{"formula": "zinc-blende indium monophosphide", "case": "Pt replacing In, charge -1", "xc": "HSE06 hybrid DFT", "remark": "rough, as its electronic state depends on the k-points; the force constants are rough", "stretching force constant between Pt and P (the 4 nearest P) [eV/Å²]": 5.4}